Calculated properties

Within PBE0-D3(BJ)/SMD//B3LYP-D4, the aqueous cleavage of the Ga-O bond of Ga(OH)2(H2O)-OSn(OH)3 (a cluster model of an oxide of In, Ga, Zn or Sn, such as IGZO or ITO) by OH⁻ (hydrolysis in 1 M etchant with 3 extra explicit solvent waters) (remark: this method missed its lab check; includes the metal's uptake of water; the metal may hold too few waters; forms with a further bridge, which can be much lower, were left out) is found to have a Gibbs energy change ΔG for forming the prereaction complex from the separated reactants at 25 °C of -100.5 kJ mol⁻¹, a transition-state Gibbs energy with respect to the separated reactants (Ga–O scission, 25 °C) of -75.3 kJ mol⁻¹ and a relative Gibbs energy of the post-reaction complex (25 °C, separated reactants as zero) of -80.5 kJ mol⁻¹.

the aqueous cleavage of the In-N bond of InCl2(H2O)-NH2 (a cluster model of InN) by HBr (3 further explicit waters, etchant at 1 mol/L, its parts already together, a path on which the metal first binds the new group) was studied in PBE0-D3(BJ)/SMD//B3LYP-D4 (remark: this method missed its lab check; includes the metal's uptake of water; the metal may hold too few waters), where its Gibbs energy change ΔG for forming the prereaction complex from the separated reactants at 25 °C equals -44.2 kJ mol⁻¹, its ΔG(INT) relative to isolated reactants (bond unbroken, new metal-bound group other than H₂O, T = 25 °C) equals -53.6 kJ mol⁻¹, its ΔG of TS2 vs. separated reactants (In–N cleavage, 25 °C) equals -3.6 kJ mol⁻¹ and its relative Gibbs energy of the post-reaction complex (25 °C, separated reactants as zero) equals -40.5 kJ mol⁻¹.

the aqueous cleavage of the Si-Si bond of SiH3-SiH3 (a cluster model of silicon) by water (helped by H3PO4) (3 further explicit waters, etchant at 1 mol/L, direct path with no adduct) was studied in PBE0-D3(BJ)/SMD//B3LYP-D4 (remark: this method missed its lab check), where its Gibbs energy change ΔG for forming the prereaction complex from the separated reactants at 25 °C equals 25.8 kJ mol⁻¹, its ΔG(TS1) vs. separated reactants (Si-O forms, Si-Si breaks, H transfer, 25 °C) equals 138.1 kJ mol⁻¹, its ΔG of the intermediate vs. separated reactants (bond broken, new group bound to the center, 25 °C) equals 121.8 kJ mol⁻¹, its Gibbs free energy of TS2 (3 H transfers) relative to the separated reactants at 25 °C equals 133.5 kJ mol⁻¹ and its relative Gibbs energy of the post-reaction complex (25 °C, separated reactants as zero) equals -32.0 kJ mol⁻¹.

Within ωB97M-V/C-PCM//B3LYP-D4, the aqueous cleavage of the Si-Si bond of Si(SiH3)2(OH)-SiH3 (a cluster model of silicon) by F⁻ (6 further explicit waters, etchant at 1 mol/L, associative path) (remark: this method missed its lab check) is found to have a Gibbs energy change ΔG for forming the prereaction complex from the separated reactants at 25 °C of 12.1 kJ mol⁻¹, a Gibbs free energy of the first transition state (Si-F bond formation) relative to the separated reactants at 25 °C of 47.0 kJ mol⁻¹, a relative free energy ΔG of the adduct IM1 at 25 °C (separated reactants taken as zero) of 28.5 kJ mol⁻¹, a free energy of intermediate 2, with the bond cleaved and a new group on the centre, relative to the isolated reactants at 25 °C of 49.3 kJ mol⁻¹ and a relative Gibbs energy of the post-reaction complex (25 °C, separated reactants as zero) of -68.9 kJ mol⁻¹.

Within ωB97M-V/SMD//B3LYP-D4, the attack of H2SO4(aq) that breaks the Si–N bond of Si(OH)3-NHSiH3 (a cluster representing silicon nitride) (with 3 extra water molecules treated explicitly, 1 mol L⁻¹ preassembled etchant, via an associative pathway) (remark: this method missed its lab check) is found to have a Gibbs energy change ΔG for forming the prereaction complex from the separated reactants at 25 °C of 7.0 kJ mol⁻¹, a Gibbs free energy of the first transition state (Si-O bond formation) relative to the separated reactants at 25 °C of 29.0 kJ mol⁻¹, a free energy of the adduct intermediate relative to the isolated reactants at 25 °C of 1.8 kJ mol⁻¹, a ΔG of TS2 vs. separated reactants (Si–N cleavage, 25 °C) of 19.1 kJ mol⁻¹ and a relative Gibbs energy of the post-reaction complex (25 °C, separated reactants as zero) of -42.7 kJ mol⁻¹.

the aqueous cleavage of the Si-O bond of Si(OH)2F-OSi(OH)3 (a cluster model of SiO2) by water (helped by NH3) (3 further explicit waters, etchant at 1 mol/L, associative path) was studied in ωB97M-V/SMD//B3LYP-D4 (remark: this method missed its lab check), where its Gibbs energy change ΔG for forming the prereaction complex from the separated reactants at 25 °C equals -4.2 kJ mol⁻¹, its Gibbs free energy of the first transition state (Si-O bond formation) relative to the separated reactants at 25 °C equals 37.7 kJ mol⁻¹, its relative free energy ΔG of the adduct IM1 at 25 °C (separated reactants taken as zero) equals 34.4 kJ mol⁻¹, its Gibbs free energy of TS2 (2 H transfers) relative to the separated reactants at 25 °C equals 37.9 kJ mol⁻¹, its G(INT2, adduct) − G(separated reactants) at 25 °C equals -1.5 kJ mol⁻¹ and its Gibbs free energy of TS3 (Si-O bond cleavage) relative to the separated reactants at 25 °C equals 35.0 kJ mol⁻¹.

Within r²SCAN-D4/SMD//B3LYP-D4, Si-C bond breaking by acid hydrolysis (H3O⁺, aqueous) in the SiF3-CH3 cluster model of a low-dielectric-constant organosilicate (1 further explicit water, etchant at 1 mol/L, associative path) (remark: this method missed its lab check; with so few waters the separated reactants lie too high, so the etchant seems too reactive) is found to have a Gibbs energy change ΔG for forming the prereaction complex from the separated reactants at 25 °C of 34.3 kJ mol⁻¹, a free energy of the adduct intermediate relative to the isolated reactants at 25 °C of 83.1 kJ mol⁻¹ and a Gibbs energy of the second transition state relative to the separated reactants (Si-O forms, Si-C breaks and H transfer, 25 °C) of 190.5 kJ/mol.

Within ωB97M-V/C-PCM//B3LYP-D4, the H3PO4-aided reaction of SiF3-NH2 (SiN cluster model) with liquid water to break the Si-N bond (3 additional explicit water molecules, 1 M etchant, associative mechanism) (remark: this method missed its lab check) is found to have a Gibbs energy change ΔG for forming the prereaction complex from the separated reactants at 25 °C of 37.5 kJ mol⁻¹, a relative free energy ΔG of the adduct IM1 at 25 °C (separated reactants taken as zero) of 38.1 kJ mol⁻¹, a G(INT2, adduct) − G(separated reactants) at 25 °C of -35.5 kJ mol⁻¹, a Gibbs free energy of TS3 (Si-N bond cleavage) relative to the separated reactants at 25 °C of 9.0 kJ mol⁻¹ and a relative Gibbs energy of the post-reaction complex (25 °C, separated reactants as zero) of -63.2 kJ mol⁻¹.

aqueous-phase scission of the germanium–tellurium bond in GeH2(OH)-TeGeH3 (a molecular model for GeTe) by HF (3 additional explicit water molecules, 1 M etchant, associative mechanism) was studied in LC-ωPBE-D3(BJ)/SMD//B3LYP-D4 (remark: this method missed its lab check), where its Gibbs energy change ΔG for forming the prereaction complex from the separated reactants at 25 °C equals 18.3 kJ mol⁻¹, its ΔG‡(TS1) relative to separated reactants (Ge–F formation + 2 H transfers, 25 °C) equals 58.6 kJ mol⁻¹, its free energy of the adduct intermediate relative to the isolated reactants at 25 °C equals 55.5 kJ mol⁻¹, its ΔG of TS2 vs. separated reactants (Ge–Te cleavage, 25 °C) equals 66.8 kJ mol⁻¹ and its relative Gibbs energy of the post-reaction complex (25 °C, separated reactants as zero) equals 54.1 kJ mol⁻¹.

the aqueous cleavage of the In-O bond of In(OH)2(H2O)-OZn(OH)(H2O)2 (a cluster model of an oxide of In, Ga, Zn or Sn, such as IGZO or ITO) by F⁻ (explicit solvation by 3 further H2O, 1 mol dm⁻³ etchant, mechanism in which the metal first coordinates the new ligand) was studied in PBE0-D3(BJ)/SMD//B3LYP-D4 (remark: this method missed its lab check; includes the metal's uptake of water; the metal may hold too few waters; forms with a further bridge, which can be much lower, were left out), where its Gibbs energy change ΔG for forming the prereaction complex from the separated reactants at 25 °C equals 0.6 kJ mol⁻¹, its Gibbs free energy of the first transition state (In-F bond formation) relative to the separated reactants at 25 °C equals 21.5 kJ mol⁻¹, its ΔG(INT) relative to isolated reactants (bond unbroken, new metal-bound group other than H₂O, T = 25 °C) equals -0.5 kJ mol⁻¹, its ΔG of TS2 vs. separated reactants (In–O cleavage, 25 °C) equals 29.8 kJ mol⁻¹ and its relative Gibbs energy of the post-reaction complex (25 °C, separated reactants as zero) equals 5.8 kJ mol⁻¹.

Within LC-ωPBE-D3(BJ)/SMD//B3LYP-D4, the aqueous cleavage of the Zn-O bond of Zn(OH)(H2O)2-OGa(OH)2(H2O) (a cluster model of an oxide of In, Ga, Zn or Sn, such as IGZO or ITO) by F⁻ (3 further explicit waters, etchant at 1 mol/L, a path on which the metal first binds the new group) (remark: this method missed its lab check; includes the metal's uptake of water; the metal may hold too few waters; forms with a further bridge, which can be much lower, were left out) is found to have a Gibbs energy change ΔG for forming the prereaction complex from the separated reactants at 25 °C of 11.6 kJ mol⁻¹, a Gibbs free energy of the first transition state (Zn-F bond formation) relative to the separated reactants at 25 °C of 32.8 kJ mol⁻¹, a ΔG(INT) relative to isolated reactants (bond unbroken, new metal-bound group other than H₂O, T = 25 °C) of 2.8 kJ mol⁻¹, a ΔG of TS2 vs. separated reactants (Zn–O cleavage, 25 °C) of 36.5 kJ mol⁻¹ and a relative Gibbs energy of the post-reaction complex (25 °C, separated reactants as zero) of 18.3 kJ mol⁻¹.

the aqueous cleavage of the Ge-Si bond of GeH2-Si on an edge of a ten-atom cage cut from silicon and capped with H, as on a (100) face, with Si elsewhere (a cluster model of SiGe) by HF (3 further explicit waters, etchant at 1 mol/L, direct path with no adduct) was studied in ωB97M-V/SMD//B3LYP-D4 (remark: this method missed its lab check), where its Gibbs energy change ΔG for forming the prereaction complex from the separated reactants at 25 °C equals 27.9 kJ mol⁻¹, its Gibbs free energy of the transition state (Ge–F formation, Ge–Si cleavage, 4 H transfers) relative to the separated reactants at 25 °C equals 175.9 kJ mol⁻¹ and its relative Gibbs energy of the post-reaction complex (25 °C, separated reactants as zero) equals 36.3 kJ mol⁻¹.

the H3PO4-aided reaction of Si(NH2)2(OH)-NH2 (SiN cluster model) with liquid water to break the Si-N bond (3 additional explicit water molecules, 1 M etchant, associative mechanism) was studied in r²SCAN-D4/SMD//B3LYP-D4 (remark: this method missed its lab check), where its Gibbs energy change ΔG for forming the prereaction complex from the separated reactants at 25 °C equals -22.4 kJ mol⁻¹, its Gibbs free energy of the first transition state (Si-O bond formation) relative to the separated reactants at 25 °C equals -1.7 kJ mol⁻¹, its relative free energy ΔG of the adduct IM1 at 25 °C (separated reactants taken as zero) equals -21.1 kJ mol⁻¹, its G(INT2, adduct) − G(separated reactants) at 25 °C equals -81.8 kJ mol⁻¹, its Gibbs free energy of TS3 (Si-N bond cleavage) relative to the separated reactants at 25 °C equals -46.7 kJ mol⁻¹ and its relative Gibbs energy of the post-reaction complex (25 °C, separated reactants as zero) equals -131.9 kJ mol⁻¹.

the aqueous reaction Si(NHSiH3)2(OH)-NHSiH3 + HF + H3PO4 (Si–N cleavage, silicon nitride cluster model) (with 3 extra water molecules treated explicitly, 1 mol L⁻¹ preassembled etchant, via an associative pathway) was studied in ωB97M-V/SMD//B3LYP-D4 (remark: this method missed its lab check), where its Gibbs energy change ΔG for forming the prereaction complex from the separated reactants at 25 °C equals 30.9 kJ mol⁻¹, its Gibbs free energy of the first transition state (Si-O bond formation) relative to the separated reactants at 25 °C equals 45.4 kJ mol⁻¹, its relative free energy ΔG of the adduct IM1 at 25 °C (separated reactants taken as zero) equals 16.0 kJ mol⁻¹, its free energy of the hydrogen-transfer transition state TS2 with respect to the isolated reactants at 25 °C equals 31.2 kJ mol⁻¹, its G(INT2, adduct) − G(separated reactants) at 25 °C equals 23.6 kJ mol⁻¹ and its ΔG of TS3 vs. separated reactants (Si-F bond forming, 2 H transfers, 25 °C) equals 33.9 kJ mol⁻¹.

the aqueous cleavage of the Zr-O bond of Zr(OH)2F-OZr(OH)3 (a cluster model of ZrO2) by acid hydrolysis with H3O⁺ (3 further explicit waters, etchant at 1 mol/L, hydrolysis) was studied in PBE0-D3(BJ)/SMD//B3LYP-D4 (remark: this method missed its lab check; includes the metal's uptake of water; the metal may hold too few waters; forms with a further bridge, which can be much lower, were left out), where its Gibbs energy change ΔG for forming the prereaction complex from the separated reactants at 25 °C equals -85.3 kJ mol⁻¹, its transition-state Gibbs energy with respect to the separated reactants (Zr–O scission, 25 °C) equals -34.3 kJ mol⁻¹ and its relative Gibbs energy of the post-reaction complex (25 °C, separated reactants as zero) equals -60.0 kJ mol⁻¹.

Within ωB97M-V/SMD//B3LYP-D4, the aqueous cleavage of the Hf-O bond of Hf(OH)3-OZr(OH)3 (a cluster model of doped or mixed HfO2) by HF with H3O⁺ (microsolvated by 3 additional H2O, c(preassociated etchant) = 1 mol/L, entering ligand first adds to the metal center) (remark: this method missed its lab check; includes the metal's uptake of water; the metal may hold too few waters; forms with a further bridge, which can be much lower, were left out) is found to have a Gibbs energy change ΔG for forming the prereaction complex from the separated reactants at 25 °C of -123.7 kJ mol⁻¹, a Gibbs free energy of the first transition state (Hf-F bond formation) relative to the separated reactants at 25 °C of -114.6 kJ mol⁻¹, a free energy of intermediate 1 (bond not yet cleaved, new ligand other than water bound to the metal) at 25 °C with respect to the separated reactants of -188.4 kJ mol⁻¹, a Gibbs free energy of TS2 (2 H transfers) relative to the separated reactants at 25 °C of -121.2 kJ mol⁻¹, a G(INT2) − G(separated reactants) at 25 °C (bond intact, new non-aqua ligand on the metal) of -196.8 kJ mol⁻¹ and a Gibbs free energy of TS3 (Hf-O bond cleavage) relative to the separated reactants at 25 °C of -126.4 kJ mol⁻¹.

the aqueous oxidation of the Ge-Ge bond of GeH(SiH3)2-GeH3 (a cluster model of SiGe) by peracetic acid (3 further explicit waters, etchant at 1 mol/L, one-step oxidation) was studied in LC-ωPBE-D3(BJ)/SMD//B3LYP-D4 (remark: this method missed its lab check), where its Gibbs energy change ΔG for forming the prereaction complex from the separated reactants at 25 °C equals 18.2 kJ mol⁻¹, its Gibbs energy of the transition state relative to the separated reactants (2 Ge-O bonds form, Ge-Ge breaks and O-O breaks, 25 °C) equals 183.8 kJ/mol and its relative Gibbs energy of the post-reaction complex (25 °C, separated reactants as zero) equals -320.1 kJ mol⁻¹.

Within LC-ωPBE-D3(BJ)/SMD//B3LYP-D4, the Si-N bond-breaking reaction of the SiON model cluster Si(OSiH3)2(NH2)-NHSiH3 by acid hydrolysis with H3O⁺ as the aqueous etchant (3 additional explicit water molecules, 1 M etchant, associative mechanism) (remark: this method missed its lab check) is found to have a Gibbs energy change ΔG for forming the prereaction complex from the separated reactants at 25 °C of 0.0 kJ mol⁻¹, a Gibbs free energy of the first transition state (Si-O bond formation) relative to the separated reactants at 25 °C of 26.1 kJ mol⁻¹, a relative free energy ΔG of the adduct IM1 at 25 °C (separated reactants taken as zero) of -0.6 kJ mol⁻¹, a G(INT2, adduct) − G(separated reactants) at 25 °C of 12.7 kJ mol⁻¹, a TS3 free energy referenced to the free reactants (H transfer, 25 °C) of 11.5 kJ mol⁻¹ and an Int3 adduct free energy vs. free reactants (25 °C) of -28.3 kJ mol⁻¹.

Within DLPNO-CCSD(T)/CBS//B3LYP-D4 plus ωB97M-V/SMD solvation, the aqueous cleavage of the Si-H bond of Si(OH)2F-H by F⁻ (3 further explicit waters, etchant at 1 mol/L, associative path) (remark: this method missed its lab check) is found to have a Gibbs energy change ΔG for forming the prereaction complex from the separated reactants at 25 °C of 15.5 kJ mol⁻¹, a Gibbs free energy of the first transition state (Si-F bond formation) relative to the separated reactants at 25 °C of 20.3 kJ mol⁻¹, a relative free energy ΔG of the adduct IM1 at 25 °C (separated reactants taken as zero) of 0.5 kJ mol⁻¹, a ΔG of TS2 vs. separated reactants (Si–H cleavage, 25 °C) of 82.6 kJ mol⁻¹, a free energy of intermediate 2, with the bond cleaved and a new group on the centre, relative to the isolated reactants at 25 °C of 67.6 kJ mol⁻¹ and a Gibbs free energy of TS3 (2 H transfers) relative to the separated reactants at 25 °C of 71.0 kJ mol⁻¹.

the aqueous cleavage of the Si-N bond of Si(NH2)2F-NHSiH3 (a cluster model of silicon nitride) by water (helped by H2PO4⁻) (3 further explicit waters, etchant at 1 mol/L, associative path) was studied in LC-ωPBE-D3(BJ)/SMD//B3LYP-D4 (remark: this method missed its lab check), where its Gibbs energy change ΔG for forming the prereaction complex from the separated reactants at 25 °C equals 10.4 kJ mol⁻¹, its Gibbs free energy of the first transition state (Si-O bond formation) relative to the separated reactants at 25 °C equals 37.6 kJ mol⁻¹, its relative free energy ΔG of the adduct IM1 at 25 °C (separated reactants taken as zero) equals 18.5 kJ mol⁻¹, its G(INT2, adduct) − G(separated reactants) at 25 °C equals 4.6 kJ mol⁻¹, its Int3 adduct free energy vs. free reactants (25 °C) equals -40.3 kJ mol⁻¹ and its Gibbs free energy of the fourth transition state (H transfer) relative to the separated reactants at 25 °C equals -36.5 kJ mol⁻¹.

Within PBE0-D3(BJ)/SMD//B3LYP-D4, the cleavage of the Ge–O bond in Ge(OH)3-OH by aqueous HF (3 additional explicit water molecules, 1 M etchant, associative mechanism) (remark: this method missed its lab check) is found to have a Gibbs energy change ΔG for forming the prereaction complex from the separated reactants at 25 °C of 16.6 kJ mol⁻¹, a ΔG‡(TS1) relative to separated reactants (Ge–F formation + 2 H transfers, 25 °C) of 39.1 kJ mol⁻¹, a relative free energy ΔG of the adduct IM1 at 25 °C (separated reactants taken as zero) of 18.5 kJ mol⁻¹, a G(INT2, adduct) − G(separated reactants) at 25 °C of 10.7 kJ mol⁻¹, an Int3 adduct free energy vs. free reactants (25 °C) of 6.0 kJ mol⁻¹ and a Gibbs free energy of TS3 (Ge-O bond cleavage) relative to the separated reactants at 25 °C of 22.4 kJ mol⁻¹.

the aqueous cleavage of the Ga-P bond of GaCl2(H2O)-PH2 (a cluster model of GaP) by HF (3 further explicit waters, etchant at 1 mol/L, a path on which the metal first binds the new group) was studied in PBE0-D3(BJ)/SMD//B3LYP-D4 (remark: this method missed its lab check; includes the metal's uptake of water; the metal may hold too few waters), where its Gibbs energy change ΔG for forming the prereaction complex from the separated reactants at 25 °C equals 1.0 kJ mol⁻¹, its G_rel of the Ga–F bond-forming, H-transfer transition state TS1 (25 °C, zero at separated reactants) equals 25.9 kJ mol⁻¹, its free energy of intermediate 1 (bond not yet cleaved, new ligand other than water bound to the metal) at 25 °C with respect to the separated reactants equals -3.4 kJ mol⁻¹, its free energy of the hydrogen-transfer transition state TS2 with respect to the isolated reactants at 25 °C equals 30.5 kJ mol⁻¹, its G(INT2) − G(separated reactants) at 25 °C (bond intact, new non-aqua ligand on the metal) equals -0.3 kJ mol⁻¹ and its relative Gibbs energy of the post-reaction complex (25 °C, separated reactants as zero) equals -14.1 kJ mol⁻¹.

the aqueous cleavage of the Si-N bond of Si(OSi(OH)3)(OH)2-NHSiH3 (a cluster model of nitride with silica on it) by OH⁻ (3 additional explicit water molecules, 1 M etchant, associative mechanism) was studied in LC-ωPBE-D3(BJ)/SMD//B3LYP-D4 (remark: this method missed its lab check), where its Gibbs energy change ΔG for forming the prereaction complex from the separated reactants at 25 °C equals -23.0 kJ mol⁻¹, its G_rel of the Si–O bond-forming, H-transfer transition state TS1 (25 °C, zero at separated reactants) equals 27.9 kJ mol⁻¹, its relative free energy ΔG of the adduct IM1 at 25 °C (separated reactants taken as zero) equals 5.3 kJ mol⁻¹, its free energy of the hydrogen-transfer transition state TS2 with respect to the isolated reactants at 25 °C equals 36.3 kJ mol⁻¹, its G(INT2, adduct) − G(separated reactants) at 25 °C equals 6.3 kJ mol⁻¹ and its relative Gibbs energy of the post-reaction complex (25 °C, separated reactants as zero) equals -44.7 kJ mol⁻¹.

Within PBE0-D3(BJ)/SMD//B3LYP-D4, Si–O bond cleavage in Si(OH)3-OSi(OH)3 (SiO2 cluster model) by HO2⁻ in aqueous solution with the anion's O–O bond left intact (3 additional explicit water molecules, 1 M etchant, associative mechanism) (remark: this method missed its lab check) is found to have a Gibbs energy change ΔG for forming the prereaction complex from the separated reactants at 25 °C of -31.7 kJ mol⁻¹, a G_rel of the Si–O bond-forming, H-transfer transition state TS1 (25 °C, zero at separated reactants) of 16.2 kJ mol⁻¹, a free energy of the adduct intermediate relative to the isolated reactants at 25 °C of -2.7 kJ mol⁻¹, a ΔG of TS2 vs. separated reactants (Si–O cleavage, 25 °C) of 32.9 kJ mol⁻¹ and a relative Gibbs energy of the post-reaction complex (25 °C, separated reactants as zero) of -2.9 kJ mol⁻¹.